When an In atom (bonded to 6 O; 3.71 Å from the defect) at interstitial H (charge -1; as H on metal; nearest metals In at 1.9 Å, In at 2.0 Å, Ga at 2.7 Å, Ga at 2.8 Å and Zn at 3.0 Å) in amorphous InGaZnO4 quenched at 3 K/ps is calculated with LAK on r2SCAN geometries (remark: such values missed their lab check, which had only other elements; a learned potential made the glass; usually not the lowest form at this charge), the quadrupole coupling constant C_Q of ¹¹⁵In is -213 MHz.